Relaxed structures from a DFT study of these cases:
- an N vacancy with added H near the interface of Si3N4 on Si(001)
- an N vacancy near the interface of Si3N4 on Si(001)

They can include metastable forms and reference structures, such as a clean host or a free molecule. Learned potentials proposed many of the starting structures, and made any amorphous part.

A periodic cell (H19N71Si163, charge -2), relaxed in r2SCAN:
253
Lattice="11.5491 0 0 0 11.5491 0 0.5542 0.4135 28.1478" pbc="T T T"
N 6.846 3.495 0.051
N 11.401 5.026 0.074
Si 6.59 8.899 0.071
H 0.048 6.012 0.203
N 6.61 10.581 0.206
N 4.014 3.935 0.473
N 4.164 0.165 0.6
Si 9.737 0.44 0.825
Si 9.937 4.527 0.974
Si 9.749 8.437 0.992
Si 2.452 3.474 1.149
Si 5.616 3.781 1.221
Si 2.808 7.728 1.339
Si 2.551 11.513 1.263
Si 5.65 11.374 1.446
Si 5.202 7.817 1.566
Si 9.976 2.36 2.232
Si 2.106 5.672 2.351
Si 9.771 6.362 2.379
Si 5.866 5.791 2.521
Si 9.631 10.188 2.495
Si 5.974 1.902 2.587
Si 2.148 9.636 2.596
Si 2.26 1.816 2.71
Si 5.7 9.652 2.965
Si 8.023 2.17 3.724
Si 0.172 6.059 3.717
Si 0.197 2.155 3.806
Si 7.861 6.052 3.771
Si 0.087 9.889 3.788
Si 3.943 5.779 3.898
Si 7.816 9.849 3.962
Si 4.13 1.943 4.067
Si 3.818 9.739 4.242
Si 0.167 4.119 5.126
Si 7.909 4.088 5.121
Si 0.146 0.235 5.211
Si 7.872 0.281 5.227
Si 0.144 7.934 5.158
Si 7.832 7.891 5.248
Si 4.019 3.94 5.314
Si 3.919 7.706 5.337
Si 3.975 0.136 5.503
Si 9.804 4.082 6.523
Si 9.781 0.203 6.608
Si 2.04 4.052 6.583
Si 5.993 4.059 6.563
Si 1.991 7.864 6.633
Si 5.903 7.86 6.606
Si 9.782 7.88 6.564
Si 1.988 0.225 6.707
Si 5.985 0.209 6.687
Si 9.777 2.177 7.92
Si 9.777 5.976 7.942
Si 2.009 2.18 8.005
Si 5.938 2.176 7.977
Si 2.019 5.956 7.977
Si 5.929 5.958 7.965
Si 2.032 9.792 7.99
Si 5.935 9.782 7.979
Si 9.767 9.797 7.957
Si 3.98 2.196 9.31
Si 7.866 2.192 9.31
Si 3.972 5.997 9.299
Si 7.848 5.988 9.312
Si 11.67 5.972 9.347
Si 3.983 9.811 9.318
Si 7.845 9.777 9.346
Si 11.646 2.191 9.357
Si 11.673 9.783 9.36
Si 3.978 0.226 10.607
Si 7.836 0.233 10.597
Si 11.67 0.217 10.631
Si 3.959 4.118 10.697
Si 7.829 4.107 10.709
Si 11.66 4.106 10.749
Si 3.972 7.889 10.715
Si 7.824 7.856 10.743
Si 11.683 7.861 10.755
Si 5.908 0.273 11.937
Si 9.739 0.187 11.954
Si 2.058 0.264 11.962
Si 2.055 4.137 12.094
Si 9.732 4.125 12.091
Si 5.88 4.154 12.054
Si 9.746 7.824 12.107
Si 2.07 7.887 12.135
Si 5.876 7.878 12.114
Si 9.745 2.118 13.267
Si 5.816 2.195 13.308
Si 9.72 9.819 13.316
Si 2.028 9.923 13.336
Si 5.932 9.917 13.293
Si 2.078 2.17 13.356
Si 2.092 5.983 13.604
Si 5.844 5.98 13.587
Si 9.736 5.965 13.602
Si 7.785 2.099 14.517
Si 11.659 2.1 14.607
Si 4.004 10.082 14.586
Si 7.826 9.793 14.694
Si 11.615 9.866 14.661
Si 3.956 2.295 14.782
Si 7.765 5.953 14.979
Si 11.7 5.956 14.971
Si 3.976 5.975 15.12
Si 7.793 0.241 15.898
Si 11.541 0.239 16.007
Si 4.051 8.254 15.959
Si 3.961 0.389 16.09
Si 7.813 3.815 16.068
Si 11.701 3.847 16.146
Si 11.696 8.04 16.131
Si 7.764 7.991 16.259
Si 3.978 3.868 16.618
Si 2.162 8.656 17.238
Si 9.592 0.788 17.284
Si 9.738 3.252 17.281
H 9.713 9.918 17.297
Si 1.927 11.8 17.314
Si 5.981 0.286 17.365
Si 9.767 8.419 17.435
Si 5.816 8.656 17.471
Si 6.181 3.254 17.689
Si 1.815 3.317 17.788
N 1.996 10.246 18.099
N 5.944 10.276 18.146
N 1.637 1.611 18.434
N 2.397 7.384 18.362
N 6.338 1.606 18.49
N 6.668 4.526 18.84
N 5.439 7.675 18.831
N 9.743 4.068 18.877
H 11.392 6.562 18.864
N 1.318 4.456 19.05
H 6.096 6.912 18.964
H 5.405 10.271 19.012
N 3.915 5.406 19.35
Si 1.017 7.302 19.403
Si 3.896 7.219 19.469
Si 9.212 11.596 19.551
Si 8.166 4.201 19.683
Si 11.288 4.154 19.771
Si 10.133 8.661 19.758
Si 1.757 9.943 19.797
Si 0.807 1.172 19.948
H 4.753 3.064 19.878
Si 5.252 4.458 19.912
N 11.873 8.85 19.868
N 10.885 11.813 19.984
Si 7.138 1.252 20.131
Si 2.443 5.089 20.235
N 3.053 8.946 20.274
N 9.126 9.995 20.251
N 11.825 2.677 20.538
N 7.656 2.806 20.607
H 11.05 11.107 20.689
N 1.72 6.586 20.772
N 1.756 11.414 20.796
H 6.278 8.849 20.887
N 9.386 7.687 21.035
N 8.406 5.086 21.153
N 10.997 4.934 21.327
N 4.246 7.055 21.35
H 3.954 9.854 21.274
N 6.186 0.644 21.509
N 5.73 4.887 21.527
H 6.508 5.545 21.516
Si 2.774 7.819 21.505
Si 8.469 9.146 21.627
N 3.003 4.415 21.742
Si 9.664 6.101 21.743
N 6.752 9.303 21.669
Si 11.194 3.269 21.984
Si 8.261 3.589 22.002
N 4.174 10.491 22.085
Si 5.118 1.953 22.198
Si 4.325 5.581 22.191
N 3.318 1.608 22.251
Si 5.853 10.649 22.314
Si 2.815 11.52 22.251
N 9.697 2.642 22.35
H 11.546 8.683 22.445
Si 2.569 3.065 22.734
H 11.059 11.506 22.863
N 2.326 8.319 22.998
N 0.857 2.945 23.128
N 11.319 7.917 23.064
H 0.983 5.298 23.287
N 9.009 9.477 23.298
N 9.337 6.363 23.48
N 7.999 3.789 23.726
Si 9.1 2.386 23.916
N 4.286 5.857 23.901
Si 1.175 7.476 23.89
Si 9.857 8.024 23.886
N 2.172 10.947 23.862
N 10.919 11.479 23.869
N 8.26 0.904 23.973
N 5.463 1.889 23.962
N 1.462 5.831 24.001
H 4.473 7.953 24.134
N 6.214 10.75 24.057
Si 9.257 11.031 24.246
N 3.099 3.474 24.316
Si 2.722 9.335 24.286
Si 8.416 5.29 24.51
Si 6.636 0.809 24.562
Si 2.859 5.151 24.7
N 4.326 8.792 24.69
Si 0.49 2.778 24.788
Si 0.841 11.56 24.81
N 7.07 6.26 24.921
N 10.327 2.545 25.019
Si 5.522 5.592 25.031
Si 4.467 2.739 25.089
N 1.477 8.43 25.311
Si 5.597 9.724 25.286
N 1.278 1.515 25.576
N 10.157 8.354 25.603
N 5.232 4.096 25.812
N 11.987 4.122 25.837
N 8.861 10.788 25.934
N 9.123 4.842 26.045
Si 10.37 3.73 26.22
N 11.957 10.692 26.173
N 6.604 0.952 26.295
N 7.018 8.792 26.327
Si 11.729 9.011 26.269
N 3.918 1.714 26.371
N 2.822 5.329 26.441
Si 8.866 9.169 26.398
Si 6.787 7.031 26.472
N 4.775 10.538 26.524
N 5.207 6.486 26.581
Si 5.031 0.595 27.027
Si 2.295 1.727 26.971
H 4.036 9.998 26.956
Si 1.417 4.591 27.114
Si 4.435 5.04 27.064
Si 8.034 11.888 27.105
H 10.37 3.243 27.604
Si 8.586 5.028 27.7
N 7.794 6.53 27.73
Si 12.019 11.056 27.848
N 9.056 1.32 27.938
N 2.04 3.208 27.941
N 11.637 9.225 28.049
N 2.037 11.894 28.031
H 7.728 2.937 28.143
H 8.399 7.255 28.106
H 2.987 8.331 28.056
N 8.87 8.935 28.104

A periodic cell (H19N71Si163, charge -1, net moment 1 μB), relaxed in r2SCAN:
253
Lattice="11.5491 0 0 0 11.5491 0 0.5542 0.4135 28.1478" pbc="T T T"
N 6.855 3.497 0.044
N 11.405 5.025 0.065
Si 6.597 8.905 0.067
H 0.057 6.01 0.192
N 6.617 10.589 0.202
N 4.03 3.928 0.462
N 4.173 0.185 0.6
Si 9.744 0.442 0.828
Si 9.942 4.531 0.97
Si 9.758 8.44 0.986
Si 2.465 3.471 1.141
Si 5.628 3.779 1.217
Si 2.817 7.728 1.332
Si 2.561 11.515 1.258
Si 5.659 11.379 1.442
Si 5.212 7.821 1.562
Si 9.983 2.362 2.23
Si 2.118 5.67 2.343
Si 9.78 6.365 2.376
Si 5.876 5.793 2.514
Si 9.636 10.188 2.494
Si 5.988 1.903 2.586
Si 2.159 9.636 2.589
Si 2.269 1.816 2.707
Si 5.707 9.656 2.961
Si 8.033 2.17 3.726
Si 0.182 6.056 3.71
Si 0.207 2.155 3.802
Si 7.869 6.051 3.767
Si 0.096 9.889 3.782
Si 3.954 5.776 3.891
Si 7.822 9.849 3.962
Si 4.14 1.94 4.063
Si 3.826 9.739 4.238
Si 0.175 4.117 5.121
Si 7.918 4.088 5.119
Si 0.153 7.932 5.148
Si 0.155 0.234 5.205
Si 7.881 0.279 5.227
Si 7.84 7.888 5.244
Si 4.03 3.938 5.307
Si 3.929 7.704 5.327
Si 3.986 0.135 5.502
Si 9.813 4.078 6.52
Si 9.792 0.199 6.605
Si 2.049 4.049 6.574
Si 6.003 4.054 6.56
Si 2.001 7.862 6.621
Si 5.912 7.856 6.599
Si 9.792 7.876 6.556
Si 1.997 0.224 6.702
Si 5.995 0.206 6.685
Si 9.787 2.174 7.918
Si 9.788 5.972 7.938
Si 2.017 2.178 7.999
Si 5.951 2.172 7.978
Si 2.028 5.953 7.966
Si 5.94 5.955 7.96
Si 2.042 9.787 7.979
Si 5.947 9.777 7.974
Si 9.781 9.789 7.953
Si 3.987 2.191 9.304
Si 7.879 2.185 9.312
Si 3.979 5.993 9.288
Si 7.858 5.982 9.307
Si 11.682 5.965 9.338
Si 3.992 9.806 9.308
Si 7.856 9.77 9.34
Si 11.656 2.185 9.352
Si 11.688 9.774 9.353
Si 3.984 0.219 10.598
Si 7.852 0.222 10.595
Si 11.683 0.209 10.622
Si 3.964 4.115 10.687
Si 7.84 4.106 10.707
Si 11.669 4.1 10.742
Si 3.981 7.883 10.703
Si 7.837 7.85 10.737
Si 11.698 7.85 10.749
Si 5.916 0.263 11.923
Si 2.066 0.251 11.956
Si 5.883 4.149 12.044
Si 9.759 11.723 11.951
Si 2.062 4.127 12.088
Si 9.745 4.122 12.088
Si 9.762 7.818 12.099
Si 2.086 7.876 12.131
Si 5.883 7.873 12.101
Si 9.751 2.11 13.255
Si 2.079 2.157 13.345
Si 5.819 2.184 13.29
Si 9.756 9.805 13.319
Si 2.044 9.91 13.336
Si 5.945 9.91 13.283
Si 2.098 5.968 13.601
Si 5.849 5.976 13.577
Si 9.751 5.965 13.599
Si 7.787 2.087 14.496
Si 11.66 2.095 14.597
Si 4.021 10.072 14.583
Si 7.847 9.784 14.669
Si 11.647 9.848 14.682
Si 3.959 2.27 14.763
Si 7.773 5.947 14.959
Si 11.713 5.964 14.979
Si 3.98 5.955 15.115
Si 7.796 11.776 15.873
Si 11.548 0.239 16.003
Si 7.807 3.808 16.04
Si 4.058 8.241 15.957
Si 3.965 0.376 16.095
Si 11.681 3.848 16.129
Si 7.788 7.984 16.225
Si 11.748 8.035 16.182
Si 3.966 3.837 16.594
Si 1.922 0.274 17.323
Si 9.585 0.78 17.261
Si 9.716 3.246 17.264
Si 2.231 8.705 17.307
H 9.718 9.911 17.284
Si 9.775 8.411 17.423
Si 5.843 8.62 17.436
Si 5.994 11.802 17.353
Si 6.182 3.221 17.653
Si 1.787 3.332 17.767
N 5.97 10.236 18.132
N 1.99 10.286 18.145
N 1.613 1.643 18.426
N 6.345 1.583 18.466
N 2.526 7.455 18.462
H 11.479 6.6 18.735
N 6.624 4.457 18.844
N 5.477 7.591 18.768
N 9.7 4.063 18.862
N 1.271 4.479 19.018
H 5.404 10.233 18.982
N 3.883 5.237 19.31
H 6.272 7.222 19.279
Si 4.012 6.964 19.373
Si 1.045 7.33 19.381
Si 9.19 11.594 19.523
Si 8.133 4.184 19.683
Si 10.104 8.661 19.749
Si 11.241 4.173 19.751
N 11.844 8.858 19.831
Si 1.62 10.053 19.845
Si 0.774 1.231 19.945
H 4.746 2.935 19.93
Si 5.233 4.328 19.931
N 10.852 0.306 19.951
Si 7.131 1.244 20.124
Si 2.38 5.065 20.236
N 9.114 10.003 20.244
N 11.811 2.727 20.537
N 2.892 9.141 20.454
N 7.633 2.798 20.629
N 1.692 6.591 20.755
H 10.984 11.257 20.759
N 1.679 11.515 20.828
H 6.261 8.891 20.888
N 9.358 7.695 21.028
H 3.607 9.741 20.967
N 8.364 5.092 21.151
N 4.225 7.033 21.202
N 10.957 4.965 21.29
N 6.16 0.649 21.488
N 5.67 4.819 21.535
H 6.518 5.386 21.544
Si 2.753 7.807 21.469
Si 8.455 9.162 21.63
N 2.977 4.426 21.73
Si 9.639 6.113 21.73
N 6.741 9.318 21.677
Si 11.196 3.326 21.987
Si 8.27 3.589 22.006
N 3.295 1.649 22.249
Si 5.066 1.838 22.241
Si 4.293 5.588 22.156
N 4.154 10.556 22.17
Si 5.793 10.639 22.325
Si 2.814 11.532 22.265
N 9.709 2.668 22.353
H 11.586 8.768 22.512
Si 2.538 3.101 22.747
H 11.06 11.507 22.864
N 2.43 8.186 23.036
N 0.84 2.954 23.133
N 11.347 7.954 23.065
N 9.013 9.485 23.29
N 9.361 6.371 23.475
N 8 3.799 23.725
N 2.124 10.921 23.836
Si 9.102 2.393 23.915
N 4.272 5.888 23.866
Si 1.193 7.466 23.897
Si 9.876 8.042 23.877
N 10.904 11.495 23.867
N 8.259 0.916 23.954
N 5.466 1.893 23.952
N 1.44 5.815 24.026
N 6.251 10.745 24.066
H 4.492 7.958 24.171
Si 9.247 11.038 24.238
N 3.107 3.495 24.312
Si 2.75 9.331 24.251
H 0.635 5.304 24.366
Si 8.422 5.302 24.505
Si 6.647 0.805 24.56
Si 2.867 5.173 24.703
N 4.344 8.801 24.718
Si 12.028 2.753 24.788
Si 0.825 11.548 24.806
N 7.071 6.276 24.901
N 10.32 2.538 25.031
Si 5.518 5.614 25.006
Si 4.467 2.751 25.082
N 1.476 8.466 25.295
Si 5.615 9.738 25.295
N 1.29 1.507 25.564
N 10.161 8.362 25.598
N 5.242 4.112 25.782
N 11.987 4.116 25.832
N 8.858 10.798 25.927
N 9.13 4.851 26.041
Si 10.363 3.725 26.227
N 11.93 10.709 26.18
N 6.614 0.975 26.291
N 7.025 8.799 26.329
Si 11.736 9.025 26.262
N 3.927 1.728 26.365
Si 8.872 9.178 26.394
N 2.837 5.313 26.451
Si 6.789 7.04 26.461
N 4.792 10.557 26.53
N 5.21 6.492 26.564
H 4.033 10.026 26.938
Si 5.043 0.613 27.027
Si 2.302 1.721 26.964
Si 1.428 4.583 27.12
Si 4.454 5.039 27.055
Si 8.041 11.897 27.102
H 10.38 3.242 27.61
Si 8.589 5.038 27.697
N 7.794 6.536 27.72
N 9.066 1.325 27.937
N 2.038 3.196 27.942
Si 12.024 11.057 27.853
H 2.997 8.326 28.048
N 11.649 9.226 28.049
N 2.049 11.889 28.023
H 7.744 2.941 28.139
H 8.4 7.264 28.092
N 8.879 8.94 28.1

A periodic cell (H19N71Si163), relaxed in r2SCAN:
253
Lattice="11.5491 0 0 0 11.5491 0 0.5542 0.4135 28.1478" pbc="T T T"
N 6.846 3.51 0.023
N 11.376 5.051 0.071
Si 6.578 8.909 0.067
H 0.066 6.02 0.247
N 6.601 10.586 0.202
N 4.015 3.962 0.472
N 4.158 0.138 0.617
Si 9.736 0.436 0.834
Si 9.91 4.552 0.966
Si 9.725 8.44 0.974
Si 2.457 3.477 1.155
Si 5.624 3.784 1.209
Si 2.81 7.718 1.336
Si 2.541 11.497 1.272
Si 5.651 11.367 1.458
Si 5.206 7.809 1.561
Si 9.977 2.366 2.221
Si 2.109 5.663 2.353
Si 9.761 6.371 2.38
Si 5.877 5.784 2.516
Si 9.63 10.177 2.492
Si 5.984 1.9 2.575
Si 2.151 9.618 2.601
Si 2.27 1.808 2.708
Si 5.713 9.637 2.966
Si 8.033 2.154 3.718
Si 0.171 6.045 3.709
Si 0.203 2.144 3.795
Si 7.865 6.038 3.776
Si 0.089 9.865 3.784
Si 3.955 5.758 3.892
Si 7.826 9.829 3.967
Si 4.144 1.924 4.061
Si 3.83 9.716 4.24
Si 0.179 4.101 5.118
Si 7.925 4.067 5.117
Si 0.159 0.217 5.195
Si 7.889 0.263 5.223
Si 0.157 7.912 5.153
Si 4.04 3.918 5.308
Si 3.94 7.681 5.329
Si 7.849 7.869 5.251
Si 3.999 0.114 5.497
Si 9.821 4.052 6.518
Si 9.802 0.175 6.599
Si 2.057 4.025 6.569
Si 6.016 4.026 6.561
Si 2.012 7.833 6.619
Si 5.924 7.828 6.603
Si 9.802 7.847 6.562
Si 2.006 0.196 6.689
Si 6.008 0.18 6.683
Si 9.805 2.146 7.915
Si 9.806 5.939 7.94
Si 9.799 9.764 7.948
Si 2.031 2.147 7.986
Si 5.971 2.142 7.978
Si 2.047 5.924 7.966
Si 5.963 5.924 7.961
Si 5.966 9.75 7.97
Si 2.062 9.76 7.969
Si 7.903 2.148 9.313
Si 11.679 2.149 9.347
Si 4.002 2.153 9.291
Si 7.881 5.945 9.313
Si 11.704 5.928 9.339
Si 4.003 5.954 9.285
Si 7.877 9.736 9.334
Si 11.711 9.741 9.342
Si 4.013 9.772 9.299
Si 4.011 0.182 10.587
Si 7.885 0.181 10.594
Si 11.713 0.17 10.613
Si 3.993 4.069 10.676
Si 7.875 4.064 10.711
Si 11.71 4.059 10.74
Si 4.009 7.847 10.692
Si 7.866 7.819 10.735
Si 11.719 7.819 10.739
Si 2.097 0.206 11.946
Si 5.944 0.223 11.911
Si 9.797 11.665 11.949
Si 5.91 4.088 12.036
Si 2.106 4.083 12.09
Si 9.792 4.073 12.086
Si 2.11 7.835 12.11
Si 5.912 7.834 12.092
Si 9.79 7.79 12.101
Si 9.812 2.051 13.241
Si 2.143 2.105 13.34
Si 5.878 2.127 13.297
Si 9.788 9.764 13.35
Si 2.065 9.858 13.318
Si 5.972 9.875 13.27
Si 5.876 5.919 13.548
Si 2.134 5.939 13.589
Si 9.8 5.926 13.582
Si 7.86 2.011 14.492
Si 11.724 2.026 14.578
Si 4.037 10.03 14.556
Si 7.855 9.75 14.676
Si 11.703 9.785 14.704
Si 4.022 2.204 14.774
Si 7.809 5.861 14.902
Si 11.758 5.934 14.977
Si 4.019 5.941 15.097
Si 7.839 11.736 15.92
Si 7.889 3.743 16.015
Si 4.121 8.235 15.961
Si 11.641 11.732 16.009
Si 4.006 0.288 16.105
Si 11.707 3.796 16.077
Si 7.768 7.877 16.143
Si 11.84 7.987 16.237
Si 3.988 3.835 16.54
H 9.613 9.797 17.124
Si 9.683 0.692 17.266
Si 9.791 3.163 17.271
Si 9.742 8.308 17.3
Si 2.363 8.691 17.385
Si 6.009 11.73 17.38
Si 1.993 11.797 17.388
Si 5.904 8.551 17.458
Si 6.182 3.263 17.551
Si 1.799 3.321 17.706
N 6.073 10.158 18.175
N 2.126 10.259 18.251
N 6.213 1.608 18.417
N 1.634 1.653 18.47
N 2.773 7.443 18.534
N 5.658 7.385 18.723
N 6.709 4.447 18.787
H 6.379 6.666 18.76
N 9.799 4.006 18.864
N 1.314 4.532 18.912
H 11.585 7.213 18.899
H 6.834 10.131 18.866
N 3.994 5.08 19.352
Si 4.187 6.817 19.378
N 11.154 9.904 19.425
Si 9.945 11.168 19.372
Si 1.362 7.351 19.53
Si 8.21 4.152 19.626
Si 9.841 8.731 19.604
Si 11.323 4.258 19.747
Si 1.265 10.159 19.786
Si 0.785 1.38 20.037
Si 5.377 4.198 19.997
N 8.772 10.098 20.093
N 10.674 0.878 20.214
Si 6.207 1.939 20.162
Si 2.462 4.893 20.218
H 10.057 1.661 20.397
N 1.661 8.743 20.549
N 7.686 2.748 20.599
N 0.497 2.935 20.646
N 1.748 6.333 20.795
N 1.602 11.552 20.799
H 6.197 8.886 20.881
H 4.009 10.241 20.875
N 9.318 7.801 20.989
N 8.392 5.118 21.059
N 4.171 7.135 21.156
N 10.949 5.077 21.263
H 6.551 5.656 21.424
N 5.869 0.776 21.485
N 5.762 5.021 21.491
Si 2.602 7.707 21.516
Si 8.379 9.273 21.588
N 3.089 4.341 21.747
Si 9.61 6.185 21.674
N 6.646 9.362 21.664
N 4.009 10.423 21.88
Si 11.229 3.489 22.031
Si 8.255 3.651 21.965
H 5.187 3.176 22.074
Si 4.318 5.644 22.136
Si 2.662 11.486 22.22
N 9.736 2.793 22.329
Si 5.708 10.68 22.258
N 3.183 1.579 22.373
Si 4.898 1.836 22.469
H 11.614 8.745 22.461
Si 2.504 3.108 22.818
H 11.043 11.546 22.822
N 11.323 7.965 23.039
N 2.431 8.073 23.1
N 0.813 3.038 23.202
N 8.983 9.558 23.232
N 9.29 6.432 23.412
N 7.961 3.834 23.682
Si 9.833 8.094 23.822
N 2.11 10.842 23.803
N 10.908 11.526 23.833
N 8.222 0.946 23.901
Si 9.078 2.433 23.869
N 4.252 5.889 23.854
Si 1.124 7.419 23.917
N 6.103 10.803 23.988
N 5.404 1.876 24.095
N 1.383 5.774 24.057
H 4.471 7.947 24.159
Si 9.247 11.089 24.208
Si 2.682 9.243 24.302
N 3.097 3.502 24.369
H 0.62 5.261 24.493
Si 8.383 5.344 24.466
Si 6.627 0.816 24.579
Si 2.846 5.184 24.718
N 4.317 8.812 24.669
Si 11.982 2.744 24.83
Si 0.82 11.54 24.79
N 7.032 6.305 24.879
N 10.268 2.539 25.025
Si 5.488 5.634 25.008
Si 4.438 2.782 25.187
N 1.42 8.422 25.313
Si 5.569 9.758 25.267
N 10.113 8.393 25.546
N 1.289 1.494 25.557
N 5.224 4.153 25.823
N 11.938 4.093 25.885
N 8.831 10.827 25.887
N 9.098 4.891 25.997
Si 10.295 3.733 26.221
N 11.921 10.701 26.16
N 6.6 0.946 26.302
N 6.992 8.835 26.285
Si 11.682 9.023 26.258
N 3.906 1.751 26.447
Si 6.756 7.076 26.436
Si 8.832 9.205 26.359
N 2.803 5.336 26.466
N 5.17 6.543 26.547
N 4.737 10.569 26.496
H 4.017 10.015 26.943
Si 2.271 1.723 26.998
Si 5.021 0.601 27.052
Si 1.398 4.592 27.148
Si 4.425 5.095 27.078
Si 8.03 11.896 27.111
H 10.233 3.243 27.596
Si 8.564 5.066 27.67
N 7.761 6.561 27.688
Si 12 11.051 27.844
N 9.057 1.315 27.945
N 2.011 3.205 27.962
N 11.611 9.223 28.029
N 2.022 11.878 28.034
H 7.745 2.957 28.131
H 8.37 7.282 28.067
H 2.985 8.321 28.053
N 8.856 8.953 28.064
